DFT results

Task: estimate the DFT (PBEsol) result for tetragonal Ti5MnRh4 in #123.
Answer: DOS within ~0.2 eV of EF 0.763 states/eV per atom, Hill-averaged shear modulus GH 65.20 GPa, E_Hill 177.0 GPa, single-crystal elastic constant C11 321.9 GPa, single-crystal elastic constant C12 127.3 GPa and single-crystal elastic constant C13 167.4 GPa

Task: estimate the DFT (r2SCAN) result for cubic SrCuTiH6 in #216.
Answer: DOS within ~0.2 eV of EF 0.774 states/eV per atom, spin polarization near the Fermi level 95.66 % and largest local spin magnetic moment μ_spin 0.791 Bohr magnetons

Q: What does WC give for NbRh2Zn in Fm-3m?
A: The DOS within ~0.2 eV of EF is 0.801 states/eV per atom and the mean magnitude of the group velocity on the Fermi surface is 2.666 10⁵ m/s.

Task: estimate the optB88-vdW result for monoclinic PdNiSn2 in #11 (at a pressure of 6 GPa).
Answer: DOS within ~0.2 eV of EF 0.329 states/eV per atom

Q: What does DFT (LDA) give for rhombohedral Pt4GeTe5 in #166?
A: The DOS within ~0.2 eV of EF is 0.486 states/eV per atom.

Task: estimate the DFT (LDA) result for FeSi in Pm-3m (remark: doubtful).
Answer: DOS within ~0.2 eV of EF 0.311 states/eV per atom and mean magnitude of the group velocity on the Fermi surface 1.681 10⁵ m/s

Q: What does v2-sregTM give for cubic Pu4BiSb3 in #221?
A: The DOS within ~0.2 eV of EF is 1.982 states/eV per atom, the spin polarization near the Fermi level is 96.38 % and the largest local spin magnetic moment μ_spin is 5.016 Bohr magnetons.

Q: What does optB88-vdW give for tetragonal HfIrIn5 in #123?
A: The DOS within ~0.2 eV of EF is 0.447 states/eV per atom.